formula; case; method; remark; result
one Ta atom filling a single Sc vacancy 4.9 Å beneath the Al/Sc-terminated (111) facet of Al₃Sc; -; RPBE on rescaled rev-vdW-DF2 geometries; the same calculation in rev-vdW-DF2 missed its lab check on pure metals; Ta_Sc defect formation energy with chemical potentials from solid Ta and solid Sc 0.84 eV
W in place of one Si atom 1.5 Å below the Si-terminated CoSi2(111) surface; -; BEEF-vdW on rescaled rev-vdW-DF2 geometries; "the same calculation in rev-vdW-DF2 missed its lab check on pure metals; the thin clean slab is slightly more stable with its upper planes slid"; "W_Si defect formation energy with chemical potentials from solid W and solid Si 1.09 eV; energy of the impurity at this site relative to the same kind of site 6.1 Å deep (negative means more stable here) 0.18 eV"
substitutional Si on the Ni site 5.0 Å beneath the Ni/Si-terminated (010) surface of NiSi; shortest axis b, longest axis c; r2SCAN+rVV10 on rescaled rev-vdW-DF2 geometries; the same calculation in rev-vdW-DF2 missed its lab check on pure metals; Si-on-Ni substitutional formation energy E_form with chemical potentials from the elemental solids (Ni ferromagnetic) 2.73 eV
Pt substituting for one Si atom at a depth of 3.1 Å in Si-terminated C54 TiSi₂(111); lattice parameters a < b < c; r2SCAN+rVV10 on rescaled rev-vdW-DF2 geometries; "the same calculation in rev-vdW-DF2 missed its lab check on pure metals; the clean surface is partly reconstructed"; "Pt_Si defect formation energy with chemical potentials from solid Pt and solid Si 0.00 eV; energy of the impurity at this site relative to the same kind of site 4.4 Å deep (negative means more stable here) -0.28 eV"
one S atom filling a single Rh vacancy 4.3 Å beneath the Al/Rh-terminated (110) facet of RhAl; -; r2SCAN+rVV10 on rescaled rev-vdW-DF2 geometries; the same calculation in rev-vdW-DF2 missed its lab check on pure metals; S_Rh defect formation energy with chemical potentials from gas-phase H₂S minus H₂ for S and the elemental solid for Rh 4.18 eV
Cu(110) slab with a single N-for-Cu substitution at 1.2 Å depth; N shifts off the site during geometry optimization; RPBE on rescaled rev-vdW-DF2 geometries; "the same calculation in rev-vdW-DF2 missed its lab check on pure metals; metastable, as a structure with a displaced host atom lies lower"; "energy change on replacing one copper atom with nitrogen drawn from gaseous NH₃ less 3/2 H₂, the removed atom going to solid copper 2.66 eV; energy of the impurity at this site relative to the same kind of site 3.7 Å deep (negative means more stable here) -1.15 eV"
aluminum incorporated at one Sc lattice site 4.8 Å beneath the ScSi(010) surface (Sc-terminated); axes c < a < b; BEEF-vdW on rescaled rev-vdW-DF2 geometries; "the same calculation in rev-vdW-DF2 missed its lab check on pure metals; run without spin, though it may be magnetic"; Al_Sc defect formation energy with chemical potentials from solid Al and solid Sc 2.41 eV
Si in place of one Mo atom 3.1 Å below the Si-terminated tetragonal MoSi2(112) surface; -; r2SCAN+rVV10 on rescaled rev-vdW-DF2 geometries; the same calculation in rev-vdW-DF2 missed its lab check on pure metals; "Si_Mo defect formation energy with chemical potentials from solid Si and solid Mo 3.81 eV; energy of the impurity at this site relative to the same kind of site 5.0 Å deep (negative means more stable here) -0.82 eV"
S in place of one Ni atom 2.0 Å below the ferromagnetic Ni(111) surface; -; r2SCAN+rVV10 on rescaled rev-vdW-DF2 geometries; the same calculation in rev-vdW-DF2 missed its lab check on pure metals; "substitution energy E_sub with μ_S = E(H₂S) − E(H₂) in the gas phase and μ_Ni from FM bulk Ni 0.66 eV; energy of the impurity at this site relative to the same kind of site 4.0 Å deep (negative means more stable here) 0.12 eV"
substitutional Cl at a lattice site 2.3 Å below the stepped Ru(101̄5) surface; -; BEEF-vdW on rescaled rev-vdW-DF2 geometries; "the same calculation in rev-vdW-DF2 missed its lab check on pure metals; metastable, as the impurity lies over 1 eV lower away from the site"; "Cl_Ru defect formation energy with chemical potentials fixed by gas-phase HCl minus ½ H₂ for Cl and the elemental solid for Ru 4.26 eV; energy of the impurity at this site relative to the same kind of site 3.9 Å deep (negative means more stable here) -0.14 eV"
W on Ta's site in amorphous Ru37Ta37N26; mean over sites; PBEsol on r2SCAN geometries; "not checked against measurements; a learned potential made the glass; only 2 sites gave a value"; substitution energy relative to bulk W and bulk Ta 1.22 eV
Cu in place of one Al atom in the top plane of the Al-terminated RuAl(100) surface; -; RPBE on rescaled rev-vdW-DF2 geometries; the same calculation in rev-vdW-DF2 missed its lab check on pure metals; "Cu_Al defect formation energy with chemical potentials from solid Cu and solid Al 1.27 eV; energy of the impurity at this site relative to the same kind of site 5.8 Å deep (negative means more stable here) -1.02 eV"
N substituting for one Zr atom at a depth of 1.1 Å in Si-terminated ZrSi₂(021); axes c < a < b, N relaxes off the site; RPBE on rescaled rev-vdW-DF2 geometries; "the same calculation in rev-vdW-DF2 missed its lab check on pure metals; metastable, as a structure with a displaced host atom lies lower"; "energy change on replacing one zirconium atom with nitrogen drawn from gaseous NH₃ less 3/2 H₂, the removed atom going to solid zirconium 3.60 eV; energy of the impurity at this site relative to the same kind of site 4.6 Å deep (negative means more stable here) -1.18 eV"
germanium incorporated at one Al lattice site 4.0 Å beneath the Al₃Ta(110) surface (Al-terminated); -; rev-vdW-DF2; this method missed its lab check on pure metals; Ge_Al defect formation energy with chemical potentials from solid Ge and solid Al 0.40 eV
F in place of one N atom 2.4 Å below the N-terminated ε-TaN(10-11) surface; -; RPBE on rescaled rev-vdW-DF2 geometries; "the same calculation in rev-vdW-DF2 missed its lab check on pure metals; magnetic, but relaxed without spin; metastable, as the impurity lies over 1 eV lower away from the site"; "substitution energy (F taken from gaseous HF minus ½ H2, N returned to gaseous NH3 minus 3/2 H2) 3.28 eV; energy of the impurity at this site relative to the same kind of site 4.8 Å deep (negative means more stable here) -0.27 eV"
Ta in place of one Al atom in the top plane of the Al/Co-terminated CoAl(110) surface; -; r2SCAN+rVV10 on rescaled rev-vdW-DF2 geometries; "the same calculation in rev-vdW-DF2 missed its lab check on pure metals; the slab may have a lower magnetic state"; "Ta_Al defect formation energy with chemical potentials from solid Ta and solid Al 0.65 eV; energy of the impurity at this site relative to the same kind of site 4.1 Å deep (negative means more stable here) -0.25 eV"